DFT results

Crystal & Space group & Case & Method & Lattice thermal conductivity within one 100 nm grain (a) [W/(m K)] & Lattice thermal conductivity within one 100 nm grain (b) [W/(m K)] & Lattice thermal conductivity within one 100 nm grain (c) [W/(m K)] \\
\hline
Sc2GeBr2 & R-3m & at 300 K & r2SCAN+rVV10 & 6.3 & 6.3 & 0.58 \\
defect stannite ZnGa₂Se₄ & I4̄2m, tetragonal & calculated at 300 K & r²SCAN & 5.3 & 5.3 & 3.8 \\
CaAl₂P₂ & P6₃/mmc, hexagonal & calculated at 600 K & r²SCAN & 6.5 & 6.5 & 4.2 \\
InHf₃F₁₅ & R3̄c, rhombohedral & calculated at 600 K & r²SCAN & 1.6 & 1.6 & 1.9 \\
Sr₄CoNbO₈ & Cmmm, orthorhombic & calculated at 600 K & r2SCAN+U & 2.9 & 2.3 & 2.9 \\
ZnBeO₂ & I4̄2d, tetragonal & calculated at 300 K & r²SCAN & 11 & 11 & 11 \\
LiGeBO₄ & I4̄, tetragonal & calculated at 300 K & r²SCAN & 12 & 12 & 11 \\
MgPdPt₂O₆ & Cmmm, orthorhombic & calculated at 600 K & r²SCAN & 7.0 & 5.7 & 11 \\